First-principles data

crystal	system	theory	bond length from Ge to the ligand's phosphoryl O [Å]	shortest bond distance r(Ge–OH) [Å]	maximum Ge–OH bond distance [Å]
Ge(HPO$_4$)(OH)$_4$²⁻ ion in water solution	trigonal bipyramidal, singlet, ligand bound by 1 phosphoryl O, protonated at phosphoryl O; ligand, in any protonation state: phosphate	B3LYP-D4/C-PCM with no outer waters	1.953	1.808	1.875